Calculated properties

| compound | symmetry | system | method | remark | work function [eV] | lab value |
|---|---|---|---|---|---|---|
| C40 MoSi2 (0001) | - | 13.1 Å film | LDA | - | 4.46 | MoSi2 (I4/mmm): work function 4.5 eV |
| Co2AsI | P-6m2 | (11-20) surface, 5.4 Å film | BLYP | - | 4.45 | - |
| AgIn | P3m1 | (11-20) surface, 8.2 Å film | optB88-vdW | - | 4.12 | - |
| Rh3 Si2 | - | slab model of the (0001) surface, about 10 Å thick, with Co for the outermost Rh | PBEsol | - | 4.56 | - |
| Sc2Nb2AuAg | Cm | (010) surface, 4.5 Å film | r2SCAN | - | 3.60 | - |
| Se1 Sn1 Te1 (11-20) | P3m1 | 8.3 Å film | PBEsol | - | 4.83 | - |
| Pd1 Si2 Ti1 (100) | Pmn2_1 | 7.8 Å film | PBE | - | 4.67 | - |
| Re1 S1 Te1 | R3m | 2D sheet, 1 layer | r2SCAN+rVV10+SOC | doubtful | 4.82 | - |